DFT results

Pb₂MgZnSe₄ (space group #47) by vdW-DF2 => volume 28.5 Å³ per atom